{"compound": "Sc₂WO₆", "space_group": "P321", "system": "fluorine interstitial (Fᵢ)", "method": "the study of a defect (r²SCAN, against HSE06's band edges)", "defect formation energy E_f (EF at midgap, most favorable chemical potentials) [eV]": 2.14, "interstitial incorporation energy of fluorine from its elemental phase, with the Fermi level at the centre of the band gap [eV]": -0.87}
{"compound": "potassium tin tribromide", "space_group": "Pnma", "system": "hydrogen interstitial (Hᵢ)", "method": "the study of a defect (r²SCAN, against HSE06's band edges)", "defect formation energy E_f (EF at midgap, most favorable chemical potentials) [eV]": 0.90}
{"compound": "SrAg₂O₂", "space_group": "I4₁/amd", "system": "rubidium-for-strontium substitution (RbSr)", "method": "the study of a defect (r²SCAN, against HSE06's band edges)", "defect formation energy E_f (EF at midgap, most favorable chemical potentials) [eV]": -0.62}
{"compound": "AgCuBeSiTe₄", "space_group": "I4̄", "system": "hydrogen interstitial (Hᵢ)", "method": "the study of a defect (r²SCAN, against HSE06's band edges)", "defect formation energy E_f (EF at midgap, most favorable chemical potentials) [eV]": 1.62}
{"compound": "Al₄Sb₂Te₃", "space_group": "Imm2", "system": "hydrogen interstitial (Hᵢ)", "method": "the study of a defect (r²SCAN+rVV10, against HSE06's band edges)", "defect formation energy E_f (EF at midgap, most favorable chemical potentials) [eV]": 1.25}
{"compound": "Si₂H₂S₃", "space_group": "Pnma", "system": "phosphorus-for-sulfur substitution (PS)", "method": "the study of a defect (r²SCAN+rVV10, against HSE06's band edges)", "defect formation energy E_f (EF at midgap, most favorable chemical potentials) [eV]": 1.35}
{"compound": "beryllium aluminate", "space_group": "Fd3̄m", "system": "chlorine interstitial (Clᵢ)", "method": "the study of a defect (r²SCAN, against HSE06's band edges)", "defect formation energy E_f (EF at midgap, most favorable chemical potentials) [eV]": 9.89, "interstitial incorporation energy of chlorine from its elemental phase, with the Fermi level at the centre of the band gap [eV]": 8.69}
{"compound": "BaHfSi₃O₉", "space_group": "P6̄c2", "system": "hydrogen interstitial (Hᵢ)", "method": "the study of a defect (r²SCAN, against HSE06's band edges)", "defect formation energy E_f (EF at midgap, most favorable chemical potentials) [eV]": 1.23}